Simulation summary

1. Sc2InAlN4 in R-3m: GGA-PBE (remark: doubtful: it includes the strain energy of another functional's geometry) formation energy from the elements -1.08 eV per atom
2. MnNiTe2 in R3m: rev-vdW-DF2 formation energy from the elements -0.11 eV per atom
3. Zn4SSe3 in Cc: PBE+D3 formation energy from the elements -0.78 eV per atom
4. ZrSiGe2 in Amm2: r²SCAN+SOC (remark: doubtful: it includes the strain energy of another functional's geometry) formation energy from the elements -0.08 eV per atom
5. 6H-SiC, input structure: variant 2 in space group P63mc: SevenNet-0+D3(BJ) (machine-learned potential) formation energy from the elements -0.33 eV per atom; vs expt.: formation enthalpy = -65.2 kJ/mol (6H, 298 K)
6. AuAlF4 in Cmmm: r²SCAN+D3(BJ) formation energy from the elements -2.57 eV per atom
7. ZrHf2Nb in Pmm2: GGA-PBE formation energy from the elements 0.12 eV per atom
8. NbWAl6 in P4/mmm: r²SCAN (remark: doubtful: it includes the strain energy of another functional's geometry) formation energy from the elements -0.32 eV per atom